Q: What does hybrid DFT (HSE06) give for a Ga_N center in Ca₃Ga₂N₄ (No. 15) (at (0.12, 0.33, 0.02), Wyckoff 8f) (remark: further charges may be stable)?
A: The (−2/−1) thermodynamic transition level above the valence band edge is 2.64 eV and the (−2/−1) thermodynamic transition level below the conduction band edge is 0.54 eV.

Task: estimate the r²SCAN with HSE06 band edges result for an Oᵢ center in YBS₃O₁₂ (No. 15).
Answer: (−2/−1) thermodynamic transition level above the valence band edge 3.97 eV and (−2/−1) thermodynamic transition level below the conduction band edge 3.59 eV